First-principles data

When In₄AlGaAs₂Sb₄ [C222] is calculated with LDA (remark: doubtful: it includes the strain energy of another functional's geometry), the excess enthalpy over a mechanical mixture of F222 In₂AlAsSb₂ and F222 In₂GaAsSb₂ is -0.405 meV per atom.